Simulation summary

When the reaction MoO2Cl2 → MoO2Cl2* (between the inhibitors) at a full inhibitor layer of ethanol (bound by EtOH → C2H5O* + ½ H2; 5.9 per nm²) on clean Mo(110) (1.54 nm² surface unit cell, gas-phase pressure of 10 Pa) is calculated with transition-state theory on r²SCAN+rVV10 (remark: not checked against measurements; from a constrained structure, not a true saddle; the adsorbed precursor is ionized, so this holds only at about one per cell; the inhibitors move aside, over an unknown barrier; the top may be a constrained point on the way into the layer; with estimated vibrations), the log10 of the prefactor of the reaction from the adsorbed state in s⁻¹ (400 °C) is 12.2 and the log10 of the rate constant of the reaction from the adsorbed state in s⁻¹ (400 °C) is 9.5. When the reaction O-H* + HfCp2Cl2 → O-Hf(C5H5)Cl2* + CpH (HfCp2Cl2 = dichlorobis(cyclopentadienyl)hafnium) on methylated amorphous SiO2 (a model of SiOCH), with 2.8 Si-CH3 and 1.4 OH per nm² (1.45 nm² cell, gas at 10 Pa) is calculated with transition-state theory on r²SCAN+rVV10 (remark: this method missed its lab check on sticking probabilities; a lower path may exist; one patch of a glass that a learned potential made; the slab may have a lower form; with estimated vibrations), the log10 of the prefactor of the reaction from the adsorbed state in s⁻¹ (250 °C) is 11.7 and the log10 of the rate constant of the reaction from the adsorbed state in s⁻¹ (250 °C) is 0.8. We ran transition-state theory on r²SCAN+rVV10 on the reaction Ru(tmm)(CO)3 → Ru(tmm)(CO)2* + CO* (Ru(tmm)(CO)3 = tricarbonyl(trimethylenemethane)ruthenium) at a full inhibitor layer of CF3COOH (bound by CF3COOH → C2O2F3* + ½ H2; 6.1 per nm²), less one molecule per cell, on clean Cu(111) (1.48 nm² surface unit cell, gas-phase pressure of 10 Pa) (remark: not checked against measurements; a surface atom is drawn up, over an unknown barrier; an unconfirmed saddle; the inhibitors move aside, over an unknown barrier; with estimated vibrations) and found that its log10 of the prefactor of the reaction from the adsorbed state in s⁻¹ (250 °C) is 13.0 and its log10 of the rate constant of the reaction from the adsorbed state in s⁻¹ (250 °C) is -7.9. We ran transition-state theory on r²SCAN+rVV10 on the reaction [C5H7O2]* + Hf(NMe2)4 → NMe2* + [C5H7O2]Hf(NMe2)3* (Hf(NMe2)4 = tetrakis(dimethylamido)hafnium) at a full inhibitor layer of acetylacetone (enol) (bound by Hacac + OH* → C5H7O2* + H2O; 3.3 per nm²), less one molecule per cell, on a-HfO2 with an OH site density of 6.7 sites/nm² (1.19 nm² surface unit cell, gas-phase pressure of 10 Pa) (remark: not checked against measurements; from a constrained structure, not a true saddle; one patch of a glass that a learned potential made; the constraint may raise the top; with estimated vibrations) and found that its log10 of the prefactor of the reaction from the adsorbed state in s⁻¹ (250 °C) is 8.8 and its log10 of the rate constant of the reaction from the adsorbed state in s⁻¹ (250 °C) is -8.8. When the reaction HfCp(NMe2)3 → Hf(NMe2)3* + C5H5* (HfCp(NMe2)3 = (cyclopentadienyl)tris(dimethylamido)hafnium) on clean Co(0001) (0.84 nm² surface unit cell, gas-phase pressure of 10 Pa) is calculated with transition-state theory on r²SCAN+rVV10 (remark: this method missed its lab check on sticking probabilities; crowded by its periodic images; from a constrained structure, not a true saddle; with estimated vibrations), the log10 of the prefactor of the reaction from the adsorbed state in s⁻¹ (250 °C) is 17.3 and the log10 of the rate constant of the reaction from the adsorbed state in s⁻¹ (250 °C) is 7.9. When the reaction [C5H7O2]* + MoCp2H2 → H* + [C5H7O2]MoH(C5H5)2* (MoCp2H2 = bis(cyclopentadienyl)dihydridomolybdenum) at a full inhibitor layer of acetylacetone (enol) (bound by Hacac → C5H7O2* + ½ H2; 3.4 per nm²) on clean TiN(100) surface (1.78 nm² surface unit cell, gas-phase pressure of 10 Pa) is calculated with transition-state theory on r²SCAN+rVV10 (remark: not checked against measurements; a structure isn't fully relaxed; from a constrained structure, not a true saddle; with estimated vibrations), the log10 of the prefactor of the reaction from the adsorbed state in s⁻¹ (250 °C) is 12.3 and the log10 of the rate constant of the reaction from the adsorbed state in s⁻¹ (250 °C) is -45.7. We ran transition-state theory on r²SCAN+rVV10 on the reaction [C2H3O2]* + Ru(tmm)(CO)3 → [C2H3O2]Ru(tmm)(CO)2* + CO (Ru(tmm)(CO)3 = tricarbonyl(trimethylenemethane)ruthenium) at a full inhibitor layer of acetic acid (bound by AcOH + OH* → C2H3O2* + H2O; 3.8 per nm²) on non-crystalline RuO2 skin on Ru(0001) carrying 3.8 OH groups per nm² (native oxide of ruthenium, modelled) (1.57 nm² surface unit cell, gas-phase pressure of 10 Pa) (remark: not checked against measurements; an unconfirmed saddle; one patch of a glass that a learned potential made; with estimated vibrations) and found that its log10 of the prefactor of the reaction from the adsorbed state in s⁻¹ (250 °C) is 12.4 and its log10 of the rate constant of the reaction from the adsorbed state in s⁻¹ (250 °C) is -6.1. We ran transition-state theory on r²SCAN+rVV10 on the reaction N-H* + MoCl5 → N-MoCl4* + HCl at a full inhibitor layer of 1,2-ethanedithiol (bound by ethanedithiol + NH2* → C2H5S2* + NH3; 3.4 per nm²) on a-Si3N4 slab terminated by NH2 (4.3 nm⁻²) and NH (4.3 nm⁻²) (1.16 nm² surface unit cell, gas-phase pressure of 10 Pa) (remark: not checked against measurements; its edge-sharing tetrahedra may be unusually reactive; one patch of a glass that a learned potential made; the reference layer relaxed to a lower form; the slab has a lower form; with estimated vibrations) and found that its log10 of the prefactor of the reaction from the adsorbed state in s⁻¹ (400 °C) is 11.8 and its log10 of the rate constant of the reaction from the adsorbed state in s⁻¹ (400 °C) is -5.7. We ran transition-state theory on r²SCAN+rVV10 on the reaction [C6H17N2Si]* + Ru(tmm)(CO)3 → [C6H17N2Si]Ru(tmm)(CO)2* + CO (Ru(tmm)(CO)3 = tricarbonyl(trimethylenemethane)ruthenium) at a full inhibitor layer of bis(dimethylamino)dimethylsilane (bound by SiMe2(NMe2)2 → SiC6H17N2* + ½ H2; 1.9 per nm²) on clean Ru(0001) (1.57 nm² surface unit cell, gas-phase pressure of 10 Pa) (remark: not checked against measurements; an unconfirmed saddle; with estimated vibrations) and found that its log10 of the prefactor of the reaction from the adsorbed state in s⁻¹ (250 °C) is 12.5 and its log10 of the rate constant of the reaction from the adsorbed state in s⁻¹ (250 °C) is -5.1. When the reaction O-H* + MoOCl4 → O-MoOCl3* + HCl at a full inhibitor layer of butylphosphonic acid (bound by BuPO3H2 + OH* → PC4H10O3* + H2O; 5.4 per nm²), less one molecule per cell, on a-Al2O3 with an OH site density of 7.2 sites/nm² (1.11 nm² surface unit cell, gas-phase pressure of 10 Pa) is calculated with transition-state theory on r²SCAN+rVV10 (remark: not checked against measurements; from a constrained structure, not a true saddle; one patch of a glass that a learned potential made; the reference layer relaxed to a lower form; the slab has a lower form; the true top may be higher; with estimated vibrations), the log10 of the prefactor of the reaction from the adsorbed state in s⁻¹ (400 °C) is 12.3 and the log10 of the rate constant of the reaction from the adsorbed state in s⁻¹ (400 °C) is -0.3. When the reaction O-H* + MoO2Cl2 → O-MoOCl2(OH)* at a full inhibitor layer of trimethoxy(propyl)silane (bound by Si(nPr)(OMe)3 + H* → SiC5H13O2* + CH4O; 1.6 per nm²) on a-Ta2O5 with an OH site density of 4.7 sites/nm² (1.27 nm² surface unit cell, gas-phase pressure of 10 Pa) is calculated with transition-state theory on r²SCAN+rVV10 (remark: not checked against measurements; one patch of a glass that a learned potential made; the slab has a lower form; with estimated vibrations), the log10 of the prefactor of the reaction from the adsorbed state in s⁻¹ (400 °C) is 12.2 and the log10 of the rate constant of the reaction from the adsorbed state in s⁻¹ (400 °C) is 3.1. We ran transition-state theory on r²SCAN+rVV10 on the reaction Hf(NMe2)4 → Hf(NMe2)3* + NMe2* (Hf(NMe2)4 = tetrakis(dimethylamido)hafnium) at a full inhibitor layer of 1,3-diisopropylimidazol-2-ylidene (bound by IiPr → C9H15N2* + ½ H2; 1.3 per nm²) on clean W(110) (1.48 nm² surface unit cell, gas-phase pressure of 10 Pa) (remark: not checked against measurements; from a constrained structure, not a true saddle; the top may be a constrained point on the way into the layer; with estimated vibrations) and found that its log10 of the prefactor of the reaction from the adsorbed state in s⁻¹ (250 °C) is 8.2 and its log10 of the rate constant of the reaction from the adsorbed state in s⁻¹ (250 °C) is 3.7. When the reaction Si-H* + SnCl4 → Si-SnCl3* + HCl on Si(110):H with one Si–H bond per top-layer atom (1.25 nm² surface unit cell, gas-phase pressure of 10 Pa) is calculated with transition-state theory on r²SCAN+rVV10 (remark: this method missed its lab check on sticking probabilities; with estimated vibrations), the log10 of the prefactor of the reaction from the adsorbed state in s⁻¹ (250 °C) is 12.1 and the log10 of the rate constant of the reaction from the adsorbed state in s⁻¹ (250 °C) is -5.0. We ran transition-state theory on r²SCAN+rVV10 on the reaction Mo(NtBu)2(NMe2)2 → Mo(NtBu)2(NMe2)* + NMe2* (Mo(NtBu)2(NMe2)2 = bis(tert-butylimido)bis(dimethylamido)molybdenum) on amorphous WO3 with 4.1 OH/nm² (model of the native oxide on W) (1.46 nm² surface unit cell, gas-phase pressure of 10 Pa) (remark: this method missed its lab check on sticking probabilities; a lower path may exist; one patch of a glass that a learned potential made; with estimated vibrations) and found that its log10 of the prefactor of the reaction from the adsorbed state in s⁻¹ (250 °C) is 13.1 and its log10 of the rate constant of the reaction from the adsorbed state in s⁻¹ (250 °C) is 8.3.